DFT results

With r²SCAN, we obtain for Ru diffusion via vacancies in Al2Au (space group Fm-3m) (on Al's site, paired with a vacancy of Al) a net Bader charge of the Ru atom in the transition state of -0.23 e, a local magnetic moment on Ru in the transition state of 0.56 Bohr magnetons, a saddle-point relaxation volume of -0.8 Å3, a shortest Ru–Au separation in the transition-state geometry of 2.64 Å and a shortest Ru–Al separation in the transition-state geometry of 2.83 Å.

With r2SCAN on r2SCAN+rVV10 geometries, we obtain for a Ru atom (in ORu; bonded to O, and to 2 Ta of the surface) of reacted RuO4 (split into ORu (on Ta) and 3 × O (on Ta)) on clean (110) surface of tantalum (coverage 0.81 per nm²) (remark: other products may be lower) a Q_Bader of Ru (ground state) of -0.24 e, an atoms-in-molecules (AIM) charge on Ru with the core vacancy present and its charge counted of -0.31 e and a screening electrons gained by the adsorbate with the core hole (Bader count, which overstates charge transfer) of 1.02.

Calculations on diffusion of interstitial Ru in HfC (space group Fm-3m) with r²SCAN yield a net Bader charge of the Ru atom in the transition state of 0.00 e, a local magnetic moment on Ru in the transition state of 0 Bohr magnetons, a saddle-point relaxation volume of 24.0 Å3, a shortest Ru–C separation in the transition-state geometry of 1.94 Å and a shortest Ru–Hf separation in the transition-state geometry of 2.14 Å.

Calculations on Ru on the Al site (Ru_{Al}) in Al3Nb (space group I4/mmm) (the lowest of the inequivalent sites) with r²SCAN yield a Bader charge on Ru of -2.77 e, a local magnetic moment on Ru of 0.63 Bohr magnetons, a trace of the relaxation volume tensor of 1.1 Å3, a closest Ru-Al contact of 2.64 Å and a closest Ru-Nb contact of 2.91 Å.